DFT results

- FH7Lu8O8 [R3m, #160]: r2SCAN+rVV10 heat of formation -2.71 eV/atom
- IrSiSr [P4/nmm, #129], (100) face, 12.2 Å film: DFT-LDA work function φ 3.40 eV
- Cl2PRh, tellurium atom occupying a phosphorus lattice site (Te(P)) in a sheet, 1 in 9: r2SCAN meta-GGA substitution energy 1.73 eV
- C5Ta2Zr3 [C2/m, #12], tungsten atom occupying a tantalum lattice site (W(Ta)), 1 in 6: PET-OMat-S (machine-learned potential) substitution energy 1.57 eV